r²SCAN gives a Zn atom (with a share of the trapped electrons; neighbours O at 1.93, 2.02 and 2.24 Å; nearest metal Zn at 2.42 Å; 3.48 Å from the defect) at interstitial H (charge -1; as a hydroxyl; nearest metals In at 2.7 Å, In at 2.8 Å, Ga at 3.2 Å, In at 3.5 Å and Zn at 3.5 Å) in amorphous InGaZnO4 cooled from the melt at 270 K/ps (remark: not checked against measurements; a learned potential made the glass; it may ionize in a larger cell; metals trap two of the electrons, and in HSE06 such forms are almost never as stable as charge +1; without the cell's charged background, about 0.2 eV higher per unit of positive charge; with the core hole its sign may differ) a Zn 1s binding energy shift in the initial-state approximation, relative to the Zn mean in the pristine film of 0.59 eV and a Zn 1s binding energy shift in the initial-state approximation, relative to the same atom without the defect of 1.07 eV. vdW-DF2 gives ZrCp(NMe2)3 adsorbed on bare CoSi2(111), ending in a Si-Co-Si trilayer (coverage 0.91 per nm², intact) a shortest bond length between an N atom of the adsorbate and an Si atom of the surface of 1.92 Å. RPBE//rev-vdW-DF2 gives the reaction Al(CH3CH(CH2)CH3)3(g) + Co(CH2CHCH2)(CO)3(g) → CoAl(s) + 3 CH3C(CH2)CH3(g) + 3/2 C2H2(g) + 3 CO(g) + 5/2 H2(g) (remark: this method missed its lab check, putting depositions too far uphill) a reaction energy from total electronic energies of 5.60 eV, a reaction Gibbs energy at 200 °C with all gaseous species at partial pressures of 1 bar of -0.77 eV, a reaction Gibbs energy at 300 °C with all gaseous species at partial pressures of 1 bar of -1.90 eV and a reaction Gibbs energy at 400 °C with all gaseous species at partial pressures of 1 bar of -3.04 eV. r2SCAN ΔSCF on HSE06 geometries gives an O atom (bonded to 3 Al at 1.78 to 1.84 Å; 4.6 Å from the defect's centre; 3.6 Å into the amorphous Al2O3 from the interface) at an O vacancy (charge +2; 5.4 Å into the amorphous Al2O3 from the interface) in a stack of non-crystalline Al2O3 on the (-201) plane of beta-phase Ga2O3 (remark: atoms' shifts narrowly missed their lab check; one small model of the interface; the glass has partly ordered; includes a wider rearrangement of the stack; atoms move off their sites) an O 1s core-level shift (CLS) referenced to the same atom in the defect-free cell of 1.38 eV. ωB97M-V/SMD//B3LYP-D4 gives Si-Ge bond oxidation in SiGe (modeled as a SiH2(GeH3)-GeH3 cluster) by peracetic acid (PAA) in aqueous solution (oxidation by a one-step mechanism, 1 mol dm⁻³ etchant, 3 explicit water molecules added) (remark: this method missed its lab check; ωB97M-V's barriers for Ge and SiGe are far above those from measured etch rates) a gas-phase electronic energy component of the Gibbs free energy of activation at 25 °C of 91.5 kJ mol⁻¹, a continuum solvation contribution to the Gibbs energy of activation at 25 °C of -26.7 kJ mol⁻¹, a ΔZPVE term in ΔG‡ (25 °C) of 0.3 kJ mol⁻¹, a thermal contribution to the activation enthalpy (excluding zero-point energy) at 25 °C of 0.4 kJ mol⁻¹ and a contribution of the entropy of activation to ΔG‡ at 25 °C (−TΔS‡) of 52.9 kJ mol⁻¹. rev-vdW-DF2 gives an AbbA AcB-stacked antiparallel heterobilayer of HfS2 on GaS (bottom-up stacking notation, uppercase anions, strained into a commensurate 1×1 cell) (remark: not checked against measurements; sensitive to the choice of valence shells) a total energy relative to the AbbA BaC-stacked bilayer of 55.06 meV per unit cell and an interlayer spacing d (between the facing atomic planes) of 3.602 Å. HSE06 ΔSCF on r2SCAN geometries predicts that an O atom (neighbours Zn at 1.99 Å (which has 4 O), Zn at 2.05 Å (4 O), In at 2.12 Å (5 O), In at 2.20 Å (6 O)) in amorphous mixed oxide of indium, gallium and zinc in the atomic proportions 5:1:6 (defect-free quenched configuration #1) (remark: not checked against measurements; a learned potential made the glass) has a core-electron binding energy shift ΔCEBE of O 1s from the O mean in the defect-free film of 0.16 eV. RPBE-D3//r2SCAN+rVV10 gives an ethanethiol molecule adsorbed on the clean (110) surface of InP (intact molecule, surface coverage 0.68 nm^-2) (remark: the same calculation in r2SCAN+rVV10 missed its lab check) an adsorbate binding energy Eb (more negative = stronger binding) of -0.88 eV. LAK + Landauer transport gives Mg at the symmetric tilt GB in hcp Ru with boundary plane (10-11) and tilt axis [1-210] (taking the place of ruthenium atoms, 1.52 solute atoms per square nanometre) (remark: the same calculation in r2SCAN missed its lab check on pure metals' clean boundaries; may not be converged) a ΔRA relative to the clean boundary of 0.202 fΩ m², a specific resistance of 0.490 fΩ m², a mean electron reflection probability of 44.4 % and a ballistic Landauer conductance per unit area of 0.9060 ×10¹⁵ S/m². harmonic transition-state theory on RPBE//rev-vdW-DF2 gives the reaction Mo(N(CH3)2)2* + H* → Mo(N(CH3)2)* + HN(CH3)2* on Mo(111) a log10 of the reverse rate constant in s⁻¹ at 300 °C, per site at unit coverages of 6.6. r2SCAN+rVV10//rev-vdW-DF2 predicts that SiBr3I(ads) on Mo3Si(110) with Si termination (remark: the same calculation in rev-vdW-DF2 missed its lab check on binding energies) has a harmonic ΔG_ads at 200 °C, 10 Pa of 0.45 eV, a harmonic ΔG_ads at 300 °C, 10 Pa of 0.71 eV and a harmonic ΔG_ads at 400 °C, 10 Pa of 0.97 eV. ωB97X-D3(BJ) predicts that gaseous SnCl(NH2)2⁻ (singlet, anion of: diamidochlorotin) has a ZPE of 1.367 eV, a min. harmonic vib. freq. of 80 cm-1 and an ω_max (harmonic) of 3592 cm-1. optB88-vdW//r2SCAN+rVV10 predicts that the reaction MoF6 → MoF5* + F* (opening one of the surface's Si-N bonds) on amorphous Si3N4 with 4.3×10¹⁴ cm⁻² NH2 and 4.3×10¹⁴ cm⁻² NH (1.16 nm² periodic slab model) (remark: not checked against measurements; its edge-sharing tetrahedra may be unusually reactive; one patch of a glass that a learned potential made; the slab has a lower form) has an energy of the adsorbed products relative to the separated reactants of -1.87 eV. r2SCAN+rVV10 predicts that the band of the rock of SH2 bonded to Zn (mixed with the wag of SH2 bonded to Zn; the higher in wavenumber of 2 such; one mode per cell) on H2S-covered zinc-blende ZnS(110) (one molecule per topmost Zn, degree of dissociation into SH and H equal to 1/3) (slab model with a cell area of 1.2 nm²) has a harmonic wavenumber of 674 cm-1 and a harmonic wavenumber ν̃ of the deuterated analogue (D instead of H) of 481 cm-1. ωB97M-V//ωB97X-D3(BJ) gives H atom elimination from GaH(NH2)2 upon gas-phase electron capture to leave the Ga(NH2)2⁻ anion (remark: not checked against measurements) a thermodynamic threshold energy at 0 K of 2.09 eV. HSE06 on r2SCAN+rVV10 geometries predicts that rock salt Al0.67Sc0.33N with Y on 2.08% of the cation sites (stress-free, one quasi-random Al31Sc16YN48 cell) (remark: this method missed its lab check) has a computed E_gap (counting any defect levels) of 2.31 eV.